{"formula": "SrLaMg", "sg": "I4mm", "xc": "r²SCAN", "4d-projected local density of states at the Fermi level per eV per strontium atom": 0.66, "5d-projected local density of states at the Fermi level per eV per lanthanum atom": 1.38, "4f-projected local density of states at the Fermi level per eV per lanthanum atom": 0.090}
{"formula": "SrRuGe", "sg": "P4/nmm", "xc": "r2SCAN+rVV10", "average Bader charge of Sr [e]": 1.28, "average Bader charge of Ru [e]": -0.65, "average Bader charge of Ge [e]": -0.63}
{"formula": "La2Pt4SnSi3", "sg": "P-4m2", "xc": "r²SCAN", "N(E_F) including spin-orbit coupling [per eV per atom]": 0.53}
{"formula": "HfPt5", "sg": "Cmmm", "xc": "r²SCAN", "bulk modulus [GPa]": 248}
{"formula": "Cr2Pt6B", "sg": "Fm-3m", "xc": "r²SCAN", "unscreened free-electron (Drude) plasma energy [eV]": 4.11, "first (lowest) plasmon energy [eV]": 21.62, "LSPR quality factor −ε′/ε″ (λ = 633 nm)": 0.05, "percentage of solar radiation absorbed by an opaque slab [%]": 37, "visible light transmittance of a 10 nm film [%]": 15, "avg. Im ε_inter for λ from 800 to 2500 nm": 36}
{"formula": "La2Ni2Zn", "sg": "Immm", "xc": "r²SCAN", "bulk modulus [GPa]": 75}
{"formula": "AgMnO3", "sg": "Im-3", "xc": "r2SCAN+U", "small-sphere absorption in water over the 400–700 nm range [μm²/μm³]": 13, "small-sphere absorption in water over the 700–1350 nm range [μm²/μm³]": 12}
{"formula": "K3ErSc2S6", "sg": "C2/m", "xc": "r²SCAN", "electric field gradient (EFG) V_zz at scandium nuclei [×10²¹ V/m²]": 0.50, "EFG asymmetry parameter η at the Sc site": 0.03, "magnitude of C_Q(Sc) [MHz]": 2.65, "maximum scandium nuclear quadrupole resonance (NQR) frequency [MHz]": 0.569}